DFT results

RuRhAu2 [I-4m2, No. 119] was studied in PBEsol, where its elastic stiffness coefficient c13 equals 196.9 GPa, its elastic stiffness coefficient c33 equals 326.6 GPa, its elastic stiffness coefficient c44 equals 77.10 GPa, its VRH Poisson's ratio equals 0.366, its longitudinal wave speed cL in a polycrystal equals 4.502 km s⁻¹ and its polycrystalline shear wave velocity equals 2.069 km s⁻¹.
Tl2MgSiS4 [I-42m, No. 121] was studied in PBEsol, where its elastic stiffness coefficient c13 equals 18.54 GPa, its elastic stiffness coefficient c33 equals 101.4 GPa, its elastic stiffness coefficient c44 equals 4.30 GPa and its VRH Poisson's ratio equals 0.363.
Within LDA, ScSeF [P63/mmc, No. 194] is found to have an elastic stiffness coefficient c13 of 63.29 GPa, an elastic stiffness coefficient c33 of 185.9 GPa, an elastic stiffness coefficient c44 of 72.19 GPa, a VRH Poisson's ratio of 0.283, a longitudinal wave speed cL in a polycrystal of 6.134 km s⁻¹ and a polycrystalline shear wave velocity of 3.376 km s⁻¹.
PtCoO2 [R-3m] was studied in PBEsol, where its elastic stiffness coefficient c13 equals 178.5 GPa, its elastic stiffness coefficient c33 equals 667.7 GPa, its elastic stiffness coefficient c44 equals 83.34 GPa, its VRH Poisson's ratio equals 0.324, its longitudinal wave speed cL in a polycrystal equals 5.911 km s⁻¹ and its polycrystalline shear wave velocity equals 3.019 km s⁻¹.
Within PBEsol, KNbS2 [P-6m2, No. 187] is found to have an elastic stiffness coefficient c13 of 34.68 GPa, an elastic stiffness coefficient c33 of 165.6 GPa, an elastic stiffness coefficient c44 of 43.88 GPa, a VRH Poisson's ratio of 0.239, a longitudinal wave speed cL in a polycrystal of 5.869 km s⁻¹ and a polycrystalline shear wave velocity of 3.438 km s⁻¹.
Within PBEsol, Sb2CrO2Se3 [I4/mmm, No. 139] is found to have an elastic stiffness coefficient c13 of 44.02 GPa, an elastic stiffness coefficient c33 of 151.7 GPa, an elastic stiffness coefficient c44 of 26.76 GPa, a maximum spin magnetic moment on a single atom of 2.827 μ_B, a VRH Poisson's ratio of 0.310 and a longitudinal wave speed cL in a polycrystal of 4.527 km s⁻¹.
TiPtRhZn [I-4m2] was studied in PBEsol, where its elastic stiffness coefficient c13 equals 183.1 GPa, its elastic stiffness coefficient c33 equals 289.3 GPa, its elastic stiffness coefficient c44 equals 110.6 GPa, its ħω_p (directional average) equals 4.953 eV, its Drude plasma frequency for light polarized along c equals 7.557 eV and its product of resistivity and electron mean free path, averaged over directions equals 12.62 10⁻¹⁶ Ω m².
ordered AlAs0.2Sb0.8 [R3m, No. 160] was studied in PBEsol, where its elastic stiffness coefficient c13 equals 30.97 GPa, its elastic stiffness coefficient c33 equals 109.0 GPa, its elastic stiffness coefficient c44 equals 26.55 GPa, its VRH Poisson's ratio equals 0.273, its empirical-model Hv equals 4.538 GPa and its longitudinal wave speed cL in a polycrystal equals 4.829 km s⁻¹.
CuInSb [P3m1] was studied in PBEsol, where its elastic stiffness coefficient c13 equals 47.91 GPa, its elastic stiffness coefficient c33 equals 68.72 GPa, its elastic stiffness coefficient c44 equals 13.59 GPa, its ħω_p (directional average) equals 7.809 eV, its unscreened plasma energy in the basal plane equals 7.556 eV and its Drude plasma frequency for light polarized along c equals 8.292 eV.
Li2SrCaAs2 [P-3m1, No. 164] was studied in PBEsol, where its elastic stiffness coefficient c13 equals 25.40 GPa, its elastic stiffness coefficient c33 equals 62.97 GPa, its elastic stiffness coefficient c44 equals 39.00 GPa, its VRH Poisson's ratio equals 0.181, its longitudinal wave speed cL in a polycrystal equals 5.001 km s⁻¹ and its polycrystalline shear wave velocity equals 3.121 km s⁻¹.
Within PBEsol, MgTi2Mo [P4/mmm, No. 123] is found to have an elastic stiffness coefficient c13 of 66.05 GPa, an elastic stiffness coefficient c33 of 96.97 GPa, an elastic stiffness coefficient c44 of 25.02 GPa, a VRH Poisson's ratio of 0.333, a longitudinal wave speed cL in a polycrystal of 5.290 km s⁻¹ and a polycrystalline shear wave velocity of 2.645 km s⁻¹.
BeMg4Se5 [I-4, No. 82] was studied in PBEsol, where its elastic stiffness coefficient c13 equals 44.95 GPa, its elastic stiffness coefficient c33 equals 69.67 GPa, its elastic stiffness coefficient c44 equals 26.63 GPa, its VRH Poisson's ratio equals 0.337, its longitudinal wave speed cL in a polycrystal equals 4.754 km s⁻¹ and its polycrystalline shear wave velocity equals 2.356 km s⁻¹.
Within PBEsol, CaMg2Se3 [P-3m1, No. 164] is found to have an elastic stiffness coefficient c13 of 36.67 GPa, an elastic stiffness coefficient c33 of 110.3 GPa, an elastic stiffness coefficient c44 of 41.86 GPa, a VRH Poisson's ratio of 0.236, a longitudinal wave speed cL in a polycrystal of 5.216 km s⁻¹ and a polycrystalline shear wave velocity of 3.067 km s⁻¹.
Cd2AgAlTe4 [I-42m, No. 121] was studied in r²SCAN, where its elastic stiffness coefficient c13 equals 37.49 GPa, its elastic stiffness coefficient c33 equals 55.35 GPa, its elastic stiffness coefficient c44 equals 21.64 GPa, its VRH Poisson's ratio equals 0.340, its longitudinal wave speed cL in a polycrystal equals 3.427 km s⁻¹ and its polycrystalline shear wave velocity equals 1.688 km s⁻¹.
Within PBEsol, CsNaHgSe2 [I-4m2, No. 119] is found to have an elastic stiffness coefficient c13 of 12.83 GPa, an elastic stiffness coefficient c33 of 28.70 GPa, an elastic stiffness coefficient c44 of 9.67 GPa, a VRH Poisson's ratio of 0.264, a longitudinal wave speed cL in a polycrystal of 2.555 km s⁻¹ and a polycrystalline shear wave velocity of 1.448 km s⁻¹.
Within r²SCAN, GaAl5N5As [R3, No. 146] is found to have an elastic stiffness coefficient c13 of 80.81 GPa, an elastic stiffness coefficient c33 of 315.8 GPa, an elastic stiffness coefficient c44 of 84.48 GPa, a VRH Poisson's ratio of 0.256, an empirical-model Hv of 14.72 GPa and a longitudinal wave speed cL in a polycrystal of 8.645 km s⁻¹.
Within LDA, Zn3SeTe2 [I-4m2, No. 119] is found to have an elastic stiffness coefficient c13 of 55.00 GPa, an elastic stiffness coefficient c33 of 83.22 GPa, an elastic stiffness coefficient c44 of 33.39 GPa, a VRH Poisson's ratio of 0.333, a longitudinal wave speed cL in a polycrystal of 4.103 km s⁻¹ and a polycrystalline shear wave velocity of 2.054 km s⁻¹.
Ca2AuN [R3m] was studied in PBEsol, where its elastic stiffness coefficient c13 equals 38.52 GPa, its elastic stiffness coefficient c33 equals 114.9 GPa, its elastic stiffness coefficient c44 equals 31.10 GPa, its VRH Poisson's ratio equals 0.284, its longitudinal wave speed cL in a polycrystal equals 4.091 km s⁻¹ and its polycrystalline shear wave velocity equals 2.248 km s⁻¹.
Within PBEsol, YCd2NbO6 [R3, No. 146] is found to have an elastic stiffness coefficient c13 of 111.3 GPa, an elastic stiffness coefficient c33 of 184.5 GPa, an elastic stiffness coefficient c44 of 58.84 GPa, a VRH Poisson's ratio of 0.335, a longitudinal wave speed cL in a polycrystal of 6.033 km s⁻¹ and a polycrystalline shear wave velocity of 3.006 km s⁻¹.
Within PBEsol, hexagonal WN [P-6m2, No. 187] is found to have an elastic stiffness coefficient c13 of 283.9 GPa, an elastic stiffness coefficient c33 of 746.2 GPa, an elastic stiffness coefficient c44 of 127.9 GPa, a VRH Poisson's ratio of 0.306, a longitudinal wave speed cL in a polycrystal of 6.312 km s⁻¹ and a polycrystalline shear wave velocity of 3.335 km s⁻¹.
Within PBEsol, Ti2NbSb [P4/mmm, No. 123] is found to have an elastic stiffness coefficient c13 of 82.55 GPa, an elastic stiffness coefficient c33 of 279.8 GPa, an elastic stiffness coefficient c44 of 76.05 GPa, a ħω_p (directional average) of 3.928 eV, an unscreened plasma energy in the basal plane of 3.675 eV and a Drude plasma frequency for light polarized along c of 4.389 eV.
Within PBEsol, LiRhS2 [P-3m1, No. 164] is found to have an elastic stiffness coefficient c13 of 41.21 GPa, an elastic stiffness coefficient c33 of 86.15 GPa, an elastic stiffness coefficient c44 of 32.36 GPa, a VRH Poisson's ratio of 0.269, a longitudinal wave speed cL in a polycrystal of 5.251 km s⁻¹ and a polycrystalline shear wave velocity of 2.950 km s⁻¹.
Within PBEsol, Mg2CdZnTe4 [I-42m, No. 121] is found to have an elastic stiffness coefficient c13 of 34.24 GPa, an elastic stiffness coefficient c33 of 52.64 GPa, an elastic stiffness coefficient c44 of 19.08 GPa, a VRH Poisson's ratio of 0.341, a longitudinal wave speed cL in a polycrystal of 3.537 km s⁻¹ and a polycrystalline shear wave velocity of 1.737 km s⁻¹.
FePt2Pd [P4/mmm, No. 123] was studied in HSE06 (remark: not the ground state), where its elastic stiffness coefficient c13 equals 180.5 GPa, its elastic stiffness coefficient c33 equals 256.9 GPa, its elastic stiffness coefficient c44 equals 89.02 GPa, its maximum spin magnetic moment on a single atom equals 3.599 μ_B, its VRH Poisson's ratio equals 0.379 and its longitudinal wave speed cL in a polycrystal equals 4.280 km s⁻¹.